Simulation summary

B2GP-PLYP-D3(BJ)//ωB97X-D3(BJ) gives the gas-phase dissociative ionization e⁻ + ZrF4(SMe2) → ZrF4 + Me2S⁺ + 2 e⁻ (remark: not checked against measurements) a thermochemical threshold at 0 K of 9.33 eV.

ωB97M-V//ωB97X-D3(BJ) gives the gas-phase dissociation Mo(MeCp)(NO)⁻ → Mo(MeCp)⁻ + NO (remark: not checked against measurements) a dissociation energy D_0 of 3.54 eV.